Computed values

formula  space group  system  functional  remark  result  lab value
epsilon-gallium telluride  P-6m2  -  PET-OMat-S+D3(BJ) (machine-learned potential)  -  enthalpy of formation -0.3 eV atom⁻¹  GaTe (C2/m): formation enthalpy -78.8 kJ/mol (298 K, calorimetry)
In2SbI  P63mc  sheet, 2 layers  PBE+D3(BJ)  doubtful  electron affinity χ 3.9 eV  -
monteponite (cadmium oxide)  -  In_Cd, In doping level: 12.5%  r2SCAN meta-GGA  -  length of lattice vector a 4.740 angstrom; mean dopant–neighbour distance over the 6 closest atoms 2.264 angstrom; atomic volume change ΔΩ/Ω_0 0.979 %  -
N-phase sodium niobate  -  (11-20) face, thickness t = 8.1 Å  DFT-LDA  -  electron affinity χ 4.7 eV  -